Computed values

With GGA-PBE, we obtain for Sn2BaCaO6 in #123 a formation energy of -2.12 eV per atom.

Calculations on Ti2LuCsO6 in #38 with AM05 yield a calculated direct gap Eg,dir of 2.973 eV.